Ge3PbSe4 in No. 6, biaxially strained by +3% in the (001) plane by DFT-LDA → volume per atom 24.1 Å³ per atom